Task: estimate the r2SCAN meta-GGA result for half-Heusler ScPdSb (F-43m).
Answer: e_33,max 0.18 C/m2, maximum longitudinal piezoelectric strain coefficient 1.5 pC/N, maximum longitudinal piezoelectric voltage coefficient 8.6 mV m/N, maximum shear-mode piezoelectric charge coefficient 2.6 pC/N, hydrostatic piezoelectric coefficient d_h 0.0 pC/N and max. k_t² 0.1 %